WC run on BaMnSb2 (I4/mmm), under an applied pressure of 1 GPa finished: calculated band-gap energy = 0.00 eV